Calculated properties

DD-PBE0 on HSE06 geometries run on sinoite (disilicon dinitride oxide), boron on the silicon site adjacent to a nitrogen-on-oxygen antisite, 0 charge state, S = 1, near-C1 symmetry finished: sum of B atomic spin populations = -0.03 electrons, sum of N atomic spin populations = 1.99 electrons, sum of O atomic spin populations = 0.02 electrons, sum of Si atomic spin populations = 0.02 electrons
HISS run on a-In-Ga-Zn-O (In:Ga:Zn = 1:1:4) containing an Cl_i defect, EF at the CBM, referenced to ½Cl2 (remark: a learned potential made the glass; not checked against measurements) finished: site-to-site standard deviation of the formation energy in charge state -1 = 0.33 eV
RPBE//rev-vdW-DF2 run on the reaction CN* → C* + N* on Al-terminated NiAl(100) (remark: not checked against measurements) finished: ΔEr (each adsorbed species calculated separately) = -1.07 eV
hybrid DFT (HSE06) run on hexagonal La2O3 [P-3m1], Ge on La's site, charge 0, spin 1/2, about C3v symmetry, nucleus: O with 1 Ge at 1.93 Å and 3 La at 2.51 to 2.56 Å, 1.93 Å from the atom with the most spin, mean of 3 alike (remark: this charge is never the stable one) finished: p-orbital spin population in the atom's PAW sphere = 0.102 electrons
r2SCAN+rVV10 run on short-circuited ZrB2(0001)/Pca2_1-ZrO2(001)/ZrB2(0001) heterostructure with each electrode terminated by its Zr plane, single-domain slab with 8 cation planes, ZrB2 in the AlB2 structure strained to fit it, atomically abrupt interfaces, polarization measured from the cubic fluorite structure (remark: this method missed its lab check; includes any change in the interface's bonding) finished: change in electron barrier height on polarisation reversal (pointing away from the electrode minus towards it) = 0.40 eV, effective screening length = 0.035 Å
LAK on r2SCAN geometries run on amorphous In-Ga-Zn oxide (In:Ga:Zn = 2:1:3), H atom (neighbours Ga at 1.55 Å (which has 3 O), Zn at 1.98 Å (4 O); nearest O at 2.41 and 2.62 Å) at an O vacancy with one H 2.1 Å away (charge 0; as H on metal; the missing O was bonded to 2 In, 1 Ga and 1 Zn; the metals nearest to the vacant site are In at 1.7 Å, In at 1.8 Å, Ga at 2.5 Å, Zn at 2.6 Å and Zn at 3.2 Å) (remark: not checked against measurements; a learned potential made the glass; this form is never the stable one in HSE06) finished: isotropic hyperfine constant A_iso of ¹H = 35 MHz, principal hyperfine parameter Aii of ¹H (smallest in magnitude) = 32.7 MHz, middle eigenvalue of the ¹H hyperfine matrix (ordered by magnitude) = 33.3 MHz, strongest principal hyperfine coupling to the hydrogen-1 nucleus = 39.1 MHz
r2SCAN molecular dynamics run on AlSb [F-43m], recoiling Al atom, bonded to 4 Sb, 144-atom cell at 0 K, kicked about 3° off [100], 53° from pointing at a bonded neighbour, on a line that passes 2.0 Å from the Sb atom 4.7 Å ahead, one trajectory after a recoil of 14.3 eV finished: t(E_pot,max) = 178.3 fs, recoil atom displacement at peak potential energy = 3.94 Å, closest approach between any two aluminum atoms in the cell = 2.06 Å, shortest Al-Sb interatomic distance in the supercell during the trajectory = 2.06 Å, closest approach between any two antimony atoms in the cell = 3.20 Å
r2SCAN ΔSCF run on non-crystalline In2O3, O atom (neighbours In at 2.07 Å (which has 4 O), In at 2.14 Å (5 O), In at 2.19 Å (6 O), In at 2.25 Å (5 O); 2.76 Å from the defect) at interstitial H (charge -1; as H on metal; nearest metals In at 1.9 Å, In at 2.8 Å, In at 2.8 Å, In at 3.1 Å and In at 3.5 Å) (remark: not checked against measurements; a learned potential made the glass; usually not the lowest form at this charge; without the cell's charged background, about 0.2 eV higher per unit of positive charge) finished: O 1s core-level shift (CLS) from the mean O binding energy in the pristine film = 0.35 eV
PBEsol on r2SCAN geometries run on Bi atom occupying an Ni site in amorphous Ni55W45, average over sites (remark: not checked against measurements; a learned potential made the glass; only 1 site gave a value; sites were chosen for an easy hop of the host's atom) finished: Eb(solute–V_Ni), neighbouring pair, positive for attraction = -0.19 eV
rev-vdW-DF2 run on Ir(C2H4)2Cp adsorbed on Ir(211) precovered with 5.5 H per nm², surface cell area 1.82 nm² (remark: this method missed its lab check on clean surfaces) finished: formation energy (against Ir(C2H4)2Cp(g)) = -3.09 eV, coverage-induced change in adsorption energy from the clean surface (positive if weaker) = 1.83 eV
hybrid DFT (HSE06) run on magnesium oxide [#225], gallium on the magnesium site, defect charge 0, electron spin 1/2, local symmetry close to Oh (remark: this charge is never the stable one) finished: sum of Ga atomic spin populations = 0.38 electrons, sum of Mg atomic spin populations = 0.10 electrons, sum of O atomic spin populations = 0.52 electrons
HISS run on monoclinic zirconia [#14], zinc on the zirconium site, μ_tot(q = +2) = 2 μB, μ_tot(q = +1) = 1 μB (remark: the same atoms are lower as another defect; one charge is never the lowest (negative U); the host also self-traps holes; such barriers missed their lab check, and real ones can be far lower) finished: classical h⁺ capture barrier (CCD curve crossing, q_initial = +1) = 0.02 eV, Marcus-theory energy barrier to hole capture, initial charge +1 = 0.02 eV
harmonic transition-state theory on RPBE//rev-vdW-DF2 run on reaction Ru(C2H5)Cp(CO)2* → Ru(C2H5)Cp(CO)* + CO* on Ru(10-15) precovered with 8.9 O per nm², surface cell area 1.69 nm² (remark: the layer rearranges into a higher form than its reference, and a lower one may exist; the layer has a lower arrangement that the search missed; the barrier may be too high, as the path starts above the reactants' lowest state; the search may have missed a lower arrangement of the layer; may be too fast, as any rise to the separated fragments isn't counted) finished: log10 kf(200 °C) in s⁻¹ = 6.0, log10 kf(300 °C) in s⁻¹ = 7.1, log10 kf(400 °C) in s⁻¹ = 8.0
r2SCAN+rVV10 run on hydroxylated (-111) surface of monoclinic HfO2, bearing 2.3 terminal and 2.3 bridging OH groups per square nanometre, reaction O-H* + Mn(EtCp)2 → O-Mn(EtCp)* + EtCpH (first ligand exchange), 1.31 nm² surface cell (remark: not checked against measurements; a bond of the adsorbed molecule has already changed; the gas's spin state is unsure) finished: adsorption energy before reaction (negative if bound) = -1.70 eV
hybrid DFT (HSE06) run on wurtzite AlN [P63mc], Pt on Al's site, charge 0, spin 3/2, about C3v symmetry, nucleus: N with 3 Al at 1.87 Å and 1 Pt at 2.10 Å, 2.1 Å from the atom with the most spin finished: ¹⁴N Fermi contact hyperfine constant = 7.01 MHz, ¹⁴N anisotropic hyperfine constant b (A∥ = a + 2b) = 2.90 MHz, ¹⁴N NQCC = 2.51 MHz, asymmetry of the EFG tensor = 0.00, local spin population from Voronoi analysis = 0.263 electrons, s-orbital spin population in the atom's PAW sphere = 0.010 electrons
binary-encounter-Bethe (BEB) theory on G0W0 levels//ωB97X-D3(BJ) run on gaseous Ti(NH3), name: amminetitanium (remark: not checked against measurements) finished: peak electron-impact TICS = 10.2 Å², peak position of the electron-impact ionization cross section = 50 eV
r2SCAN+rVV10//rev-vdW-DF2 run on CH3CH2OH on Cl-precovered Mo(110) (8.9 Cl/nm²), surface cell area 1.12 nm² (remark: the same calculation in rev-vdW-DF2 missed its lab check on clean surfaces) finished: surface binding energy of the adsorbate, Eb (negative if bound) = -0.31 eV
DD-r2SCAN run on cubic gallium antimonide, antimony-on-gallium antisite, μ_tot(q = +1) = 1 μB, μ_tot(q = 0) = 0 μB finished: offset ΔQ of the potential energy curve minima for charge states +1 and 0 = 2.00 amu^½ Å, maximum displacement of any atom between the q = +1 and q = 0 geometries = 0.06 Å
harmonic transition-state theory on optB88-vdW//rev-vdW-DF2 run on the reaction CoCl2* → CoCl* + Cl* on Al/Co-terminated CoAl(110) precovered with 5.5 C2H5 per nm², 0.91 nm² cell (remark: the same calculation in rev-vdW-DF2 missed its lab check on clean surfaces' barriers; the saddle has no imaginary mode on a rigid slab; the layer rearranges into a higher form than its reference, and a lower one may exist; the search may have missed a lower arrangement of the layer) finished: log10 of the reactive sticking probability at 300 °C, assuming no blocking by the layer = 0.0
PBEsol on HSE06 geometries run on a-Al2O3 on a-InGa3Zn2O8, Ga vacancy with added H (charge -2; 1.6 Å into the amorphous InGa3Zn2O8 from the interface; nearest its centre are O at 1.0 Å, Zn at 1.3 Å and H at 1.3 Å) in a stack (remark: atoms' shifts narrowly missed their lab check; one small model of the interface; includes a wider rearrangement of the stack; atoms move off their sites) finished: initial-state O 1s XPS shift produced by the defect at a single atomic site 2.8 Å from its center = -0.53 eV, initial-state O 1s XPS shift produced by the defect at a single atomic site 3.0 Å from its center = -0.58 eV, initial-state O 1s XPS shift produced by the defect at a single atomic site 3.1 Å from its center = -0.44 eV, initial-state Al 2p XPS shift produced by the defect at a single atomic site 3.2 Å from its center = -0.86 eV, initial-state In 3d XPS shift produced by the defect at a single atomic site 3.3 Å from its center = -0.22 eV, initial-state Ga 2p XPS shift produced by the defect at a single atomic site 3.4 Å from its center = -0.51 eV
rev-vdW-DF2 run on Ni(cyclo[CCHCHCHCH])(NO) adsorbed on Ni/Si-terminated NiSi(010) (axes b < a < c) (remark: an adsorbate's ring lies on the surface, and has nearly left its metal) finished: closest Ni(ads)–Si(surf) contact = 2.31 Å, shortest nickel-nickel bond from adsorbate to surface = 2.45 Å, closest C(ads)–Si(surf) contact = 1.94 Å, closest C(ads)–Ni(surf) contact = 2.18 Å, closest N(ads)–Si(surf) contact = 1.79 Å, closest O(ads)–Si(surf) contact = 1.73 Å
DFT (r2SCAN) run on magnesium aluminate spinel [#227], cadmium on the aluminum site finished: Cd–O nearest-neighbour bond length for charge 0 = 2.12 Å, Cd off-site displacement, q = 0 = 0.00 Å
PBE0-D3(BJ)/SMD//B3LYP-D4 run on aqueous cleavage of the Ge-O bond of Ge(GeH3)2(OH)-OGeH3 (a cluster model of germanium's native oxide) by H2O2 (keeping its O-O bond), with 3 extra explicit water molecules and 1 M etchant, via an associative route (remark: this method missed its lab check; the change with temperature is unreliable) finished: decadic logarithm of the Eyring–Polanyi rate per bond in s⁻¹ at 80 °C with etchant at 1 mol dm⁻³ = -1.4
DFT-PBEsol run on α-cristobalite SiO2(101) surface with 4.9 single silanol groups per nm², band of the Si-O stretch of O bonded to Mo and Si (mixed with the rock of CH3 bonded to N; one mode per cell) at the reacting site after the step O-H* + Mo(NtBu)2(NMe2)2 → O-Mo(NtBu)2(NMe2)* + HNMe2, cell area 1.6 nm² (remark: such values missed their lab check in r2SCAN+rVV10; the product may have lower forms) finished: harmonic frequency ω = 1036 cm⁻¹
PBEsol on r2SCAN+rVV10 geometries run on polar o-phase (Pca21) Hf0.5Zr0.5O2 (111) film with 5 layers of metal ions and vacuum on both sides, both faces modified, each with 4 × (2 F replacing one O) per 45 Å² cell, Hf and Zr occupying alternate planes, polar along c (remark: not checked against measurements) finished: E_vac at the face with positive polarisation charge referenced to E_vac at the face with negative polarisation charge = -0.46 eV
r2SCAN ΔSCF on r2SCAN+rVV10 geometries run on bare a-Al2O3 surface, surface Al atom (bonded to 4 O; 2.2 Å below the adsorbate-free surface's top heavy atom) beside intact adsorbed pyridine, at a coverage of 0.90/nm² (remark: one small patch, and a learned potential made the glass; its calibration, in a metal, may not carry over; a bond of the surface opens) finished: Al 2p3/2 BE (vs. E_vac of the adsorbate-free surface, one-point calibration to experiment) = 80.37 eV
r2SCAN+rVV10 on rescaled rev-vdW-DF2 geometries run on H diffusion into the Sc-terminated ScSi(010) surface, c < a < b, 10.3 H nm⁻² adsorbed layer with 6 atoms per cell, most weakly bound atom from its lowest-energy site on the surface to its lowest-energy site at depth 0 to 2.15 Å, other atoms of the layer left on the surface (remark: not checked against measurements) finished: effective barrier for the overall process, ZPE not included = 1.09 eV
r2SCAN+rVV10//rev-vdW-DF2 run on reaction Al(CH3)ClI* → Al(CH3)Cl* + I* on Al-terminated D023-ZrAl3(110) (remark: the same calculation in rev-vdW-DF2 missed its lab check; no saddle, as the path falls straight to the products; the top lies below the separated reactants or products) finished: forward barrier on the proposed reaction coordinate, measured from the adsorbed reactant = -0.09 eV, barrier along the proposed path, relative to the gas-phase reactant = -2.21 eV
rev-vdW-DF2 run on fragmentation Ta(CH3)2(NH)Cl2(a) → Ta(CH3)(NH)Cl2(a) + CH3(a) on (10-11)-oriented ε-TaN with nitrogen termination finished: ZPE difference between transition state and initial state = -0.05 eV
RPBE//rev-vdW-DF2 run on RhH(PF3)4* → Rh(PF3)4* + H* on Rh(111) precovered with 7.6 H/nm², surface cell area 1.57 nm² (remark: the reactant is unbound in this method, so this means little) finished: energy barrier for the surface reaction from the adsorbed initial state = 0.22 eV
r2SCAN with HSE06 band edges run on MgZnO2 [#26], tin on the zinc site, alloy with ordered site occupancies (remark: the host's gap may be too narrow) finished: (+1/0) thermodynamic transition level above the valence band edge = 3.13 eV, (+1/0) thermodynamic transition level below the conduction band edge = 0.74 eV
PBEsol on HSE06 geometries run on zircon-type hafnium silicate, cobalt on the hafnium site, charge +1, spin 3, about C1 symmetry, nucleus: O with 1 Si at 1.67 Å and 1 Hf at 2.15 Å, 2.86 Å from the atom with the most spin (remark: a lower, rearranged state exists; the ground state is unsure) finished: isotropic ¹⁷O HFCC = -3.43 MHz, ¹⁷O anisotropic hfi parameter (A∥ − a)/2 = -11.1 MHz, e²qQ/h for ¹⁷O = -5.52 MHz, local spin population from Voronoi analysis = 0.494 electrons